DFT results

formula  space group  system  theory  strain energy Es [meV atom⁻¹]  average in-plane stress (σxx + σyy)/2 (tensile > 0) [GPa]
orthorhombic ZnHg2CdS4  Amm2, orthorhombic  +3% biaxial strain parallel to (100)  PET-OMAD-S+D3(BJ) (machine-learned potential)  12.49  2.970
CuAu-ordered GaInSb2  -  -2% biaxial strain parallel to (001)  PET-OMAD-S+D3(BJ) (machine-learned potential)  5.037  -1.307